First-principles data

| Compound | Space group | System | Theory | Remark | E_vac − EF [eV] |
|---|---|---|---|---|---|
| CaMnSb2 | P4/nmm | (100) surface, 4.3 Å film | PBEsol | not the ground state; doubtful | 4.08 |
| YMn2Si2 | I4/mmm | (100)-oriented surface, film 7.7 angstroms in thickness | PBEsol | - | 4.25 |
| SrPtGa | P-6m2 | (11-20)-oriented surface, film 6.5 angstroms in thickness | HSE06 | - | 3.21 |
| Hf5C4N | Immm | (010)-oriented surface, film 9.2 angstroms in thickness | r2SCAN+SOC | - | 3.40 |